DFT results

formula & space group & system & functional & result \\
\hline
V2MoAu & P4/nmm & - & r²SCAN & unit cell dimension a 3.097 Å; lattice constant c 12.40 Å; mass per unit volume 11.02 g/cc; mean nearest-neighbour (NN) spacing 2.640 Å; minimum distance between any two atoms 2.607 Å \\
PtCoO2 & R-3m & Be substituting for Pt, 1 in 7 & r²SCAN & unit cell dimension a 2.812 Å; lattice constant c 17.61 Å; mean distance between the dopant and its 2 nearest neighbours 1.802 Å; ΔV_atom/V_atom -1.703 % \\
Sn₂Si₇C & R3m, #160 & N substituting for C, 1-in-4 replacement & r²SCAN & unit cell dimension a 3.876 Å; lattice constant c 47.59 Å; ⟨dNN⟩ at the dopant site 1.818 Å; ΔV_atom/V_atom 0.125 % \\
CoNi2Sn4 & R-3m & Fe substituting for Ni, 1 in 8 & GGA-PBEsol & unit cell dimension a 4.057 Å; lattice constant c 26.41 Å; mean distance between the dopant and its 8 nearest neighbours 2.625 Å; ΔV_atom/V_atom 0.253 % \\
BaIrPtGa₂ & P4/nmm, #129 & - & r²SCAN & unit cell dimension a 4.414 Å; lattice constant c 10.54 Å; mass per unit volume 10.74 g/cc; mean nearest-neighbour (NN) spacing 2.708 Å; minimum distance between any two atoms 2.515 Å \\
Pt₃Se₄ & I4₁/amd, #141 & Cu substituting for Pt (6-fold site), 1-in-12 replacement & GGA-PBEsol & unit cell dimension a 7.374 Å; lattice constant c 10.47 Å; mean distance between the dopant and its 6 nearest neighbours 2.480 Å; ΔV_atom/V_atom -0.704 % \\
TaRh₂Zn & I4/mmm, #139 & Cu substituting for Zn, 1-in-8 replacement & r²SCAN & unit cell dimension a 4.099 Å; lattice constant c 6.885 Å; mean distance between the dopant and its 12 nearest neighbours 2.739 Å; ΔV_atom/V_atom -0.304 % \\
Zr₃MoAl₂N₂ & P3m1, #156 & vanadium substituting for Zr (site 1 of 3), 1-in-12 replacement & r²SCAN & unit cell dimension a 3.179 Å; lattice constant c 13.93 Å; mean distance between the dopant and its 3 nearest neighbours 2.063 Å; ΔV_atom/V_atom -1.875 % \\
face-centered cubic Rh & - & substitutional Mn atom, 1-in-27 replacement & r²SCAN & unit cell dimension a 3.805 Å; mean distance between the dopant and its 12 nearest neighbours 2.680 Å; ΔV_atom/V_atom -0.029 % \\
Ge5Si & P31m & As substituting for Si, 25% As & r²SCAN & unit cell dimension a 6.933 Å; lattice constant c 6.524 Å; mean distance between the dopant and its 4 nearest neighbours 2.511 Å; ΔV_atom/V_atom 1.617 % \\
Ti₄GaN₂ & Cmcm, #63 & - & r²SCAN & unit cell dimension a 3.113 Å; b-axis lattice constant 10.34 Å; lattice constant c 10.74 Å \\
magnetite (Fe₃O₄) & - & P substituting for O, doped with 3.12% phosphorus & r²SCAN & unit cell dimension a 8.471 Å; mean distance between the dopant and its 4 nearest neighbours 2.195 Å; ΔV_atom/V_atom 0.728 % \\
PuRu₂Si₂ & I4/mmm, #139 & La substituting for Pu, 1-in-5 replacement & GGA-PBEsol & unit cell dimension a 4.124 Å; lattice constant c 9.702 Å; mean distance between the dopant and its 16 nearest neighbours 3.194 Å; ΔV_atom/V_atom 1.359 % \\
PdAuSn & I4mm, #107 & Cu substituting for Au, 1-in-9 replacement & r²SCAN & unit cell dimension a 3.603 Å; lattice constant c 8.378 Å; mean distance between the dopant and its 10 nearest neighbours 2.787 Å; ΔV_atom/V_atom -0.976 % \\
Pt₆AgSn & P4/mmm, #123 & - & r²SCAN & unit cell dimension a 4.018 Å; lattice constant c 7.909 Å \\
WPt & Amm2, #38 & - & r²SCAN & unit cell dimension a 4.489 Å; b-axis lattice constant 8.467 Å; lattice constant c 4.846 Å \\